First-principles data

BaCaNb2O6 in P4/mmm, +2.25% uniaxial strain along [100] by PET-MAD-S 1.6 (machine-learned potential) -> volume 13.4 Å³ per atom
AuGaO2 in P4mm by MACE-MPA-0 (machine-learned potential) (remark: doubtful: it includes the strain energy of another functional's geometry) -> formation energy -0.50 eV per atom
ordered Ba0.5Sr0.5ZrO3 in P4/mmm, tetragonal, ε_[001] = +1.6%, uniaxial by DFT (PBEsol) -> energy relative to the unstrained cell 3.144 meV/atom, uniaxial stress, positive in tension 4.455 GPa
ordered Nb0.5Ta0.5W in P2/m, monoclinic, biaxial ε∥ = -1.6%, (001) plane by r2SCAN meta-GGA -> volume 16.6 Å³ per atom
CLYC (YLiCs2Cl6) by AM05 (remark: without LO-TO splitting) -> highest zone-center phonon 272 cm⁻¹
CuAl3 in I4/mmm, tetragonal by PET-OMat-S (machine-learned potential) -> lowest optical phonon at the zone centre (negative if imaginary) 122.9 cm⁻¹
CdSnSeTe in R3m, rhombohedral by rVV10 -> formation energy -0.37 eV per atom
Co3Pt2Pd in P4/mmm by EAM (force field) -> volume 13.0 Å³ per atom
LaTaCoAu in Amm2 by MACE-MPA-0 (machine-learned potential) -> volume 20.9 Å³ per atom
WTaAs2 in Pmm2, orthorhombic, biaxial ε∥ = -1.2%, (100) plane by r2SCAN meta-GGA -> lowest optical phonon at the zone centre (negative if imaginary) 76.57 cm⁻¹
Ag3V in Pm-3m, cubic by DFT-LDA -> magnetic moment 0.84 μB per atom
Ni5PtMn6 in P2/m, monoclinic by PET-OMat-S (machine-learned potential) -> lowest optical phonon at the zone centre (negative if imaginary) 78.28 cm⁻¹
C, atomically thin sheet by DFT (PBEsol) -> mean in-plane Young's modulus of the sheet 345.0 N/m
SnSiO4 in Pmn21, -0.75% biaxial strain in the (100) plane by rigid-ion Morse (force field) -> volume 10.0 Å³ per atom
Li2GeMoO6 in R-3, at 2 GPa by r2SCAN meta-GGA (remark: doubtful) -> electron effective mass 1.62 electron masses
CuNiFeCr in P4mm, tetragonal by DFT (PBEsol) -> formation energy 0.13 eV per atom